{"compound": "SnIr2Se2S", "space_group": "Pm", "system": "element: Sn", "method": "PBEsol, harmonic", "root-mean-square displacement of Sn along one axis at 298 K by PBEsol [Å]": 0.067}
{"compound": "TaNbSn", "space_group": "Cmcm", "system": "element: Sn", "method": "PBEsol, harmonic", "root-mean-square displacement of Sn along one axis at 298 K by PBEsol [Å]": 0.065}